At the r2SCAN meta-GGA level, Zn8TeSe7 (#216) shows an electric field gradient Vzz at Te of 0.00 ×10²¹ V/m².